EAM (force field) run on MoPt2Ni (P4/mmm) finished: V/N = 14.2 Å^3/atom